{"compound": "AlHf₂Ni₂Sb", "space_group": "I-42d, no. 122", "method": "PET-OMat-S (machine-learned potential)", "elastic constant C44 [GPa]": 70.86, "ν_H": 0.241, "longitudinal sound velocity v_l (polycrystalline) [km s⁻¹]": 4.935, "transverse wave speed c_T in a polycrystalline solid [km s⁻¹]": 2.884, "Debye temperature from elastic wave velocities [K]": 362.8}
{"compound": "NiTi", "space_group": "P21/m", "system": "(001) surface, 18.6 Å film", "method": "r2SCAN meta-GGA", "mean distance to the closest neighbouring atom [Å]": 2.511, "film thickness measured between the outermost atomic centers [Å]": 16.54, "shortest interatomic distance [Å]": 2.502}
{"compound": "Ga₂IrV₅", "space_group": "I4/mmm, no. 139", "method": "r2SCAN meta-GGA", "D(E) averaged from about 0.4 eV below to about 0.4 eV above E_F [states/eV per atom]": 1.059}
{"compound": "Cd₃PbSSeTe₂", "space_group": "Fmmm, no. 69", "method": "DFT (PBEsol)", "enthalpy of formation [eV/atom]": -0.4}
{"compound": "BPSe₄", "space_group": "I-4, no. 82", "method": "r²SCAN+rVV10", "remark": "doubtful: it includes the strain energy of another functional's geometry", "enthalpy of formation [eV/atom]": -0.1}
{"compound": "Ba2ZnReO6", "space_group": "Fm-3m", "system": "neutral Re vacancy, 40-atom cell", "method": "MS-B86bl", "calculated maximum gap around the Fermi energy [eV]": 1.116, "calculated highest occupied to lowest unoccupied eigenvalue gap [eV]": 0.000}
{"compound": "BiLaSbY", "space_group": "R3m, no. 160", "method": "r2SCAN meta-GGA", "D(E) averaged from about 0.4 eV below to about 0.4 eV above E_F [states/eV per atom]": 0.129}
{"compound": "ordered GaP₀.₈₇₅As₀.₁₂₅", "space_group": "R3, no. 146", "method": "HISS", "calculated maximum gap around the Fermi energy [eV]": 0.964, "calculated highest occupied to lowest unoccupied eigenvalue gap [eV]": 0.964}
{"compound": "Ga₃NiRu₂Zr₃", "space_group": "P-62m, no. 189", "system": "(10-10) facet, film thickness 18.4 Å", "method": "DFT (PBEsol)", "D(E) averaged from about 0.2 eV below to about 0.2 eV above E_F [states/eV per atom]": 0.660}
{"compound": "In₄MgNi₂", "space_group": "R-3m, no. 166", "system": "Co_{Ni}, sublattice concentration 1/8", "method": "HSE06 hybrid DFT", "D(E) averaged from about 0.4 eV below to about 0.4 eV above E_F [states/eV per atom]": 0.405}
{"compound": "C₂N₂TaTi₃", "space_group": "R-3m, no. 166", "method": "HSE06 hybrid DFT", "D(E) averaged from about 0.4 eV below to about 0.4 eV above E_F [states/eV per atom]": 0.294}
{"compound": "AgAuK₂O₄", "space_group": "Amm2, no. 38", "system": "(010) facet, film thickness 10.7 Å", "method": "DFT (PBEsol)", "γ_surf [J/m2]": 0.2}